Q: What does DFT (PBEsol) give for the silver zinc telluride AgZnTe2 (space group I-42d, tetragonal)?
A: The volume is 28.8 Å³/atom.

Task: estimate the MACE-MPA-0 (machine-learned potential) result for ScAl2Ga6 intermetallic (space group P6/mmm, hexagonal) (remark: doubtful: it relaxed to a cell whose proportions differ from the given one's by over 8%).
Answer: volume 17.6 Å³/atom

Task: estimate the DFT (PBEsol) result for Ni3Co2 intermetallic (space group Cmmm, orthorhombic).
Answer: net moment 1.06 μB/atom

Q: What does BEEF-vdW give for the lutetium copper oxide LuCuO2 (space group P6_3/mmc, hexagonal) (remark: without LO-TO splitting)?
A: The top optical phonon is 699 cm-1.